Task: estimate the DFT (r2SCAN) result for tetragonal ZnYLa2O (P4/mmm).
Answer: nearest neighbours (Y–O) 2.34 Å, nearest neighbours (La–O) 2.53 Å and nearest neighbours (La–Zn) 3.44 Å

Task: estimate the r²SCAN+rVV10 result for tetragonal PuPb4Te5 (I4/mmm).
Answer: nearest neighbours (Pb–Te) 3.22 Å and nearest neighbours (Pu–Te) 3.22 Å

Task: estimate the r²SCAN+U result for triclinic V3O4F2 (P-1).
Answer: nearest neighbours (V–O) 1.75 Å and nearest neighbours (V–F) 2.00 Å

Task: estimate the DFT (r2SCAN) result for tetragonal Pd3MnCa2Sb4 (P-4m2).
Answer: nearest neighbours (Pd–Sb) 2.62 Å, nearest neighbours (Mn–Sb) 2.73 Å and nearest neighbours (Ca–Sb) 3.37 Å

Task: estimate the r²SCAN+U+rVV10 result for monoclinic CoBr2·6H2O (C2/m).
Answer: nearest neighbours (O–H) 0.97 Å, nearest neighbours (Co–O) 2.07 Å and nearest neighbours (H–Br) 2.29 Å

Q: What does r²SCAN+rVV10 give for orthorhombic Al2Po3 (Imm2)?
A: The nearest neighbours (Al–Po) is 2.65 Å.

Task: estimate the DFT (r2SCAN) result for monoclinic Al2Ba2Ge3 (C2/m).
Answer: nearest neighbours (Ge–Ge) 2.43 Å, nearest neighbours (Al–Ge) 2.58 Å and nearest neighbours (Ba–Ge) 3.23 Å

Task: estimate the r²SCAN+rVV10 result for trigonal MgLaRbCl6 (P-31c).
Answer: nearest neighbours (Mg–Cl) 2.52 Å, nearest neighbours (La–Cl) 2.79 Å and nearest neighbours (Rb–Cl) 3.23 Å

Q: What does r²SCAN+rVV10 give for orthorhombic InYbCsSe3 (Cmcm)?
A: The nearest neighbours (In–Se) is 2.56 Å, the nearest neighbours (Yb–Se) is 2.95 Å and the nearest neighbours (Cs–Se) is 3.64 Å.

Task: estimate the DFT (r2SCAN) result for monoclinic FeCrSb4 (P2/m).
Answer: nearest neighbours (Fe–Sb) 2.59 Å and nearest neighbours (Cr–Sb) 2.74 Å

Task: estimate the DFT (r2SCAN) result for monoclinic Hf4GeSe5 (C2/m).
Answer: nearest neighbours (Hf–Ge) 2.64 Å and nearest neighbours (Hf–Se) 2.64 Å

Q: What does r²SCAN+rVV10 give for orthorhombic YGeBi (Cmcm)?
A: The nearest neighbours (Ge–Ge) is 2.63 Å, the nearest neighbours (Bi–Bi) is 3.04 Å and the nearest neighbours (Y–Ge) is 3.13 Å.

Q: What does DFT (r2SCAN) give for TiNiRhGe (I-4m2)?
A: The nearest neighbours (Ni–Ge) is 2.63 Å, the nearest neighbours (Ti–Ni) is 2.63 Å and the nearest neighbours (Ti–Rh) is 2.63 Å.

Q: What does DFT (r2SCAN) give for triclinic ZrRb4O4 (P-1)?
A: The nearest neighbours (Zr–O) is 1.98 Å and the nearest neighbours (Rb–O) is 2.78 Å.

Q: What does r²SCAN+rVV10 give for C4H6Ag2F6O7S2 (P-1)?
A: The nearest neighbours (H–O) is 0.98 Å, the nearest neighbours (H–C) is 1.09 Å, the nearest neighbours (C–F) is 1.33 Å, the nearest neighbours (O–S) is 1.45 Å and the nearest neighbours (Ag–O) is 2.39 Å.

Task: estimate the DFT (r2SCAN) result for tetragonal Ga2Ru2LaB (P4/mmm).
Answer: nearest neighbours (Ru–B) 2.10 Å, nearest neighbours (Ru–Ga) 2.57 Å and nearest neighbours (La–B) 2.81 Å

Task: estimate the DFT (r2SCAN) result for rhombohedral ZnPdNi2Sc4 (R-3m).
Answer: nearest neighbours (Sc–Ni) 2.76 Å, nearest neighbours (Sc–Pd) 2.79 Å and nearest neighbours (Sc–Zn) 2.80 Å

Task: estimate the r²SCAN+U+rVV10 result for triclinic C8H16CoO12 (P-1).
Answer: nearest neighbours (H–O) 0.97 Å, nearest neighbours (H–C) 1.08 Å, nearest neighbours (C–O) 1.25 Å, nearest neighbours (C–C) 1.39 Å and nearest neighbours (Co–O) 2.04 Å

Task: estimate the r²SCAN+rVV10 result for rhombohedral MgTl3Rb3Br8 (R-3m).
Answer: nearest neighbours (Mg–Br) 2.73 Å, nearest neighbours (Tl–Br) 3.29 Å and nearest neighbours (Rb–Br) 3.34 Å

Q: What does r²SCAN+U give for rhombohedral MoV3O6 (R3)?
A: The nearest neighbours (V–O) is 1.98 Å and the nearest neighbours (Mo–O) is 2.10 Å.

Q: What does DFT (r2SCAN) give for tetragonal In5CoYb (P4/mmm)?
A: The nearest neighbours (Co–In) is 2.70 Å, the nearest neighbours (In–In) is 2.90 Å and the nearest neighbours (Yb–In) is 3.21 Å.

Q: What does r²SCAN+U+rVV10 give for tetragonal MnCs3Br5 (I4/mcm)?
A: The nearest neighbours (Mn–Br) is 2.50 Å and the nearest neighbours (Cs–Br) is 3.53 Å.

Task: estimate the DFT (r2SCAN) result for monoclinic Au2Y6S (P21/c).
Answer: nearest neighbours (Y–S) 2.71 Å and nearest neighbours (Y–Au) 2.93 Å

Q: What does DFT (r2SCAN) give for La2CdSi2 (P4/mbm)?
A: The nearest neighbours (Si–Si) is 2.38 Å, the nearest neighbours (Cd–Si) is 3.05 Å and the nearest neighbours (La–Si) is 3.14 Å.